Calculated properties

We ran OFR2 on Ge2 Ir1 Pt5 Si1 [Amm2] and found that its V/N is 15.1 Å^3/atom.
We ran HSE06+D3 on BiTeF [P3m1] (+1.6% uniaxial strain along [11-20]) and found that its calculated direct gap E_g,dir is 1.742 eV, its elastic strain energy is 1.096 meV per atom and its uniaxial stress σ (positive in tension) is 0.960 GPa.
We ran vdW-DF-C09 on Al2 Mg2 S2 Se3 [P3̄m1] (remark: without LO-TO splitting) and found that its highest Γ-point phonon frequency is 563 cm⁻¹.
We ran SCAN+rVV10 on InB3P3As [P3m1] and found that its mean density of states in a window of roughly ±0.2 eV centred on E_F is 0.176 states/eV per atom.